- (101)-oriented alpha-cristobalite SiO$_2$ with 4.9 Q3 Si-OH surface sites per nm², band of the Si-O stretch of OH bonded to Si (mixed with the motion of the slab's own bonds; 2 modes per cell) at the reacting site after the step O-MoCl4* + H2O → O-MoCl3(OH)* + HCl (earlier: MoCl5 binds at O-H and loses Cl as HCl), cell area 1.6 nm²: r2SCAN+rVV10 (remark: such values missed their lab check in r2SCAN+rVV10; the product may have lower forms) harmonic wavenumber of the band's lowest mode 899 cm-1, harmonic wavenumber of the band's highest mode 919 cm-1
- Si(100)-(2×1), with one NH2 and one H on each dimer, and every NH2 on the same side of the row, band of the wag of NH2 bonded to Si (mixed with the Si-N stretch of NH2 bonded to Si; 4 modes per cell) at the reacting site before the step N-H* + HfCl4 → N-HfCl3* + HCl, 1.2 nm² cell: r2SCAN+rVV10 harmonic wavenumber of the band's lowest mode 524 cm-1, harmonic wavenumber of the band's highest mode 546 cm-1